the reaction Si2H6* → SiH3SiH2* + H* on Mo/Si-terminated tetragonal MoSi2(110); harmonic transition-state theory on r2SCAN+rVV10//rev-vdW-DF2 (remark: the same calculation in rev-vdW-DF2 missed its lab check on barriers; it probably has a faster way to split); log10 of the reaction probability per collision from the gas (300 °C): 0.0